DFT results

gaseous Zn(tBu)2, name: bis(tert-butyl)zinc by r2SCAN-D4//ωB97X-D3(BJ) (remark: not checked against measurements) => adiabatic ionization energy 6.93 eV
gaseous MoOCl(NH2), name: amidochlorooxomolybdenum by B2GP-PLYP-D3(BJ)//ωB97X-D3(BJ) (remark: not checked against measurements; a ground state's spin is unsure) => adiabatic ionization energy 7.90 eV, vertical electron affinity 1.23 eV, adiabatic electron affinity 1.51 eV
gaseous NHF2, name: difluoroamine by B2GP-PLYP-D3(BJ)//ωB97X-D3(BJ) (remark: not checked against measurements) => adiabatic ionization energy 11.15 eV, adiabatic electron affinity (the anion is in loosely held pieces) 2.00 eV, anion vertical detachment energy (the anion is in loosely held pieces) 4.43 eV
gaseous Mn(OH)(CO)3, name: tricarbonyl(hydroxo)manganese by r2SCAN-D4//ωB97X-D3(BJ) (remark: not checked against measurements) => adiabatic ionization energy 8.47 eV
gaseous SbCl2(OEt), name: dichloro(ethoxo)antimony by B2GP-PLYP-D3(BJ)//ωB97X-D3(BJ) (remark: not checked against measurements; the ion is at best metastable) => adiabatic ionization energy 9.79 eV
gaseous RuOF4, name: tetrafluorooxoruthenium by ωB97M-V//ωB97X-D3(BJ) (remark: not checked against measurements) => adiabatic ionization energy 12.21 eV, vertical electron affinity 3.56 eV
gaseous CH2, name: methylene by ωB97M-V//ωB97X-D3(BJ) => adiabatic ionization energy 10.28 eV, adiabatic electron affinity 0.65 eV
gaseous AlH2(NEt2), name: (diethylamido)dihydridoaluminium by PBE0-D3(BJ)//ωB97X-D3(BJ) (remark: not checked against measurements) => adiabatic ionization energy 7.78 eV
gaseous WF5(OEt), name: ethoxopentafluorotungsten by PBE0-D3(BJ)//ωB97X-D3(BJ) (remark: not checked against measurements; the ion is at best metastable) => adiabatic ionization energy 10.70 eV
gaseous CHFCHCF2 by ωB97M-V//ωB97X-D3(BJ) (remark: not checked against measurements) => adiabatic ionization energy 7.51 eV
gaseous Fe(CO)4, name: tetracarbonyliron by r2SCAN-D4//ωB97X-D3(BJ) (remark: a ground state's spin is unsure) => adiabatic ionization energy 7.74 eV
gaseous PCl3, name: phosphorus trichloride by PBE0-D3(BJ)//ωB97X-D3(BJ) (remark: not checked against measurements) => adiabatic ionization energy 9.60 eV, adiabatic electron affinity 1.38 eV, anion vertical detachment energy 3.77 eV
gaseous Si(GeH3)F3, name: trifluoro(germyl)silane by r2SCAN-D4//ωB97X-D3(BJ) (remark: not checked against measurements) => adiabatic ionization energy 10.18 eV, adiabatic electron affinity 0.24 eV, anion vertical detachment energy 1.79 eV
gaseous GeCl4(NH3), name: amminetetrachlorogermanium by ωB97M-V//ωB97X-D3(BJ) (remark: not checked against measurements; DFT may falsely share the charge between the ion's pieces) => adiabatic ionization energy (the cation is in loosely held pieces) 9.53 eV
gaseous SiHClI2, name: chlorodiiodosilane by PBE0-D3(BJ)//ωB97X-D3(BJ) (remark: not checked against measurements) => adiabatic ionization energy (the cation is rearranged) 9.23 eV, adiabatic electron affinity 1.40 eV, anion vertical detachment energy 2.66 eV
gaseous GaMe(CH2SiMe3), name: methyl(trimethylsilylmethyl)gallium by ωB97M-V//ωB97X-D3(BJ) (remark: not checked against measurements) => adiabatic ionization energy 5.58 eV